crystal; theory; acceptor ionization energy [eV]
Cu₂O grown at 800 °C (anion share 0.5) with Na at a doping level of 10^18.5 cm⁻³; VASP (PBEsol); 0.145
GaN grown at 1150 °C (anion share 0.8) with Mg at a doping level of 10^17 cm⁻³; VASP (PBEsol); 0.218
phosphorus-doped CuGaSe₂ with a dopant concentration of 10^16 cm⁻³, grown at 950 °C with anion and copper shares of 1 and 1 respectively; our DFT code (r2SCAN); 0.0408